Mn2HfTeO8 (space group Cmmm), spins ferromagnetic by GGA-PBEsol => highest spin magnetic moment among all atomic sites 2.833 μB
cubic Br$_{6}$CrCs$_{2}$In (space group Fm-3m) by HSE (remark: not the ground state) => highest spin magnetic moment among all atomic sites 3.090 μB, hole effective mass (harmonic mean over directions) 0.239 m0